DFT results

Q: What does HISS give for oxygen vacancy with incorporated chlorine near the interface between amorphous La2O3 and the amorphous SiO2 beneath it (in the amorphous La2O3, 0.5 Å away from interface 1) (remark: one site in one model; shallow levels aren't counted; includes a wider rearrangement of the stack; its depth differs with its charge)?
A: The q(EF = E_VBM), a-La2O3 is 1 e and the stable charge state at the CBM of amorphous La2O3 is -1 e.